Q: What does PET-MAD-S 1.6 (machine-learned potential) give for LiAuP$_2$ [C2/m]?
A: The compression modulus is 43 GPa.

Q: What does PET-OMat-S (machine-learned potential) give for Sn2GeSi7 [Imm2]?
A: The compression modulus is 70 GPa.

Q: What does DFT (PBEsol) give for half-Heusler MgPtSb [F-43m]?
A: The compression modulus is 103 GPa.

Task: estimate the PET-OMAD-S (machine-learned potential) result for Ta$_2$CuAl$_5$ [P4/mmm].
Answer: compression modulus 126 GPa

Q: What does DFT (r2SCAN) give for ordered Na$_{0.75}$Li$_{0.25}$HTe [P1] (remark: doubtful)?
A: The compression modulus is 10 GPa.

Q: What does rVV10 give for ordered Hf$_{0.5}$Ti$_{0.5}$SeTe [P2/m]?
A: The compression modulus is 32 GPa.

Q: What does DFT (PBEsol) give for YLu3Zn2In2 [I4mm]?
A: The compression modulus is 71 GPa.

Q: What does MACE-MPA-0 (machine-learned potential) give for CuAl3As2S2 [P-4m2]?
A: The compression modulus is 76 GPa.

Task: estimate the DFT (PBEsol) result for LuGaAl$_2$O$_6$ [R3m].
Answer: compression modulus 199 GPa

Q: What does PET-MAD-S 1.6 (machine-learned potential) give for MgYPt$_2$ [Fm-3m]?
A: The compression modulus is 99 GPa.

Q: What does MACE-MPA-0 (machine-learned potential) give for ordered Hf$_{0.5}$Ti$_{0.5}$Ag [P4mm]?
A: The compression modulus is 128 GPa.

Q: What does DFT (PBEsol) give for Ga$_4$SnSb$_2$Se [I-42m]?
A: The compression modulus is 49 GPa.

Q: What does DFT (PBEsol) give for HfVAl$_2$ [I4/mmm]?
A: The compression modulus is 131 GPa.

Q: What does PET-MAD-S 1.6 (machine-learned potential) give for SrHfP$_2$ [R-3m]?
A: The compression modulus is 84 GPa.

Task: estimate the MACE-MPA-0 (machine-learned potential) result for W$_4$AlC$_2$As [P-6m2] (remark: doubtful: the cell is unstable against strain in DFT).
Answer: compression modulus 202 GPa

Q: What does optB88-vdW give for CdSrICl3 [R3m]?
A: The compression modulus is 21 GPa.

Q: What does SevenNet-0 (machine-learned potential) give for SrNiGeN [P4/nmm]?
A: The compression modulus is 72 GPa.

Task: estimate the DFT (r2SCAN) result for ScMoN$_3$ [Cmcm].
Answer: compression modulus 167 GPa

Task: estimate the rVV10 result for HfIn$_2$N$_2$ [Pm].
Answer: compression modulus 62 GPa

Q: What does PET-OMat-S (machine-learned potential) give for CaLaSi2 [Amm2]?
A: The compression modulus is 60 GPa.

Task: estimate the PET-OMat-S (machine-learned potential) result for ZrPtSi$_2$ [R-3m].
Answer: compression modulus 144 GPa

Task: estimate the DFT (PBEsol) result for TiNi$_4$Cu [F-43m].
Answer: compression modulus 207 GPa

Task: estimate the GFN1-xTB (tight binding) result for ordered Ga$_{0.2}$Al$_{0.8}$P$_{0.4}$As$_{0.6}$ [I-4m2].
Answer: compression modulus 68 GPa

Task: estimate the GFN1-xTB (tight binding) result for In5P3As2 [I-4m2].
Answer: compression modulus 62 GPa